Computed values

- AuAgK2Te2 [C2/m]: PBEsol mean electron effective mass 0.34 m_e
- SnCr2NiO6 [R3], +1.5% (11-20) biaxial strain: HSE06 calculated band gap 4.1 eV
- C4H5N3O5 [P-1], -0.75% (001) biaxial strain: rVV10 energy relative to the unstrained cell 0.179 meV/atom, mean in-plane stress, positive in tension -0.320 GPa
- Cs3SO4F [P-43m]: MN12-SX (remark: doubtful) hole mass (harmonic mean over directions) 3.196 m_e
- ordered TiSnS3.5Se0.5 [P3m1]: vdW-DF3-opt2 (remark: doubtful: the gap is so narrow that the bands may be crossed or inverted) calculated band gap 0.1 eV
- ordered Mg0.25Cd0.75S [I-42m]: PET-OMat-S (machine-learned potential) volume 25 Å³/atom
- Sr2ZrPbO6 [Pmma]: r²SCAN formation energy -2.8 eV/atom
- SnPdSc [P-62m], uniaxially strained by -1% along [0001]: WC density of states within about 0.2 eV of the Fermi level 0.359 states/eV per atom